DFT results

Compound	Space group	System	Method	Remark	Isotropic hyperfine constant a_iso of ¹³⁹La [MHz]	¹³⁹La dipolar hyperfine term A_dip (A∥ = A_iso + 2A_dip) [MHz]
hexagonal La2O3	P-3m1	defect pair of an O interstitial and H at an interstitial site, charge 0, spin 1/2, about Cs symmetry, nucleus: La with 7 O at 2.30 to 3.00 Å and 1 H at 2.70 Å, 2.54 Å from the atom with the most spin, mean of 2 alike	PBEsol on HSE06 geometries	this charge is never the stable one; the isotropic part lacks core polarization	-18.1	-0.43